Task: estimate the PBEsol ΔSCF on r2SCAN+rVV10 geometries result for a C atom (in CH3; bonded to 3 H, and to Zn of the surface) of reacted AlMe3 (split into C2H6Al (on O) and CH3 (on Zn)) on hydroxylated wurtzite ZnO(0001) with a bridging OH density of 5.6 × 10¹⁴ cm⁻² (adsorbate coverage of 0.92 per nm²) (remark: its lab check passed, but had no case like this; the slab has an unscreened polarization field; the slab's own field lowers the top's lines by roughly 0.2 eV against the substrate's; other products may be lower).
Answer: C 1s BE (vs. E_vac of the adsorbate-free surface, one-point calibration to experiment) 286.56 eV

Q: What does rev-vdW-DF2 on r2SCAN+rVV10 geometries give for the reaction Hf-O + H2 → Hf-H + H-O of one molecule with one Hf-O bond in amorphous phase of Hf₂Si₂O₅N₂ (lowest of all such bonds tested) (remark: barely checked against measurements; a learned potential made the glass; probably about 0.2 eV too low, to judge by coupled cluster on molecules; the search is unsure in glasses with a metal; the attacked bond doesn't fully break; a higher saddle may lie on the way)?
A: The transition state energy ETS (referenced to the free gas and pristine glass) is 0.78 eV.

Task: estimate the r2SCAN ΔSCF on HSE06 geometries result for a Si atom (bonded to 1 O at 1.79 Å and 4 N at 1.79 to 2.00 Å; bonded to the added O; 3.2 Å into the amorphous Si3N4 from the interface) at interstitial O (charge -2; 2.6 Å into the amorphous Si3N4 from the interface) in a stack of SiO₂ film on Si₃N₄ (remark: atoms' shifts narrowly missed their lab check; one small model of the interface; the frozen core made Si's shifts 12% too large in test molecules).
Answer: silicon 2p binding energy minus its average over the interior of the amorphous Si₃N₄ lacking the defect -0.62 eV

Q: What does r2SCAN+rVV10 give for an Al atom (in C4H10Al; bonded to 2 C, and to 2 F of the surface) of reacted AlEt3 (split into C4H10AlF (with F from the slab, on F) and C2H5 (on Si)) on β-Si₃N₄(0001) surface with 6.0 F and 6.0 NH per nm² (adsorbate coverage of 0.67 per nm²) (remark: other products may be lower)?
A: The shortest Al–C bond is 1.95 Å, the maximum Al–C bond length is 1.96 Å, the minimum adsorbate–substrate bond length d(Al–F) is 1.68 Å, the longest adsorbate–surface Al–F bond is 2.05 Å and the vertical distance above the highest heavy atom of the adsorbate-free surface is 2.0 Å.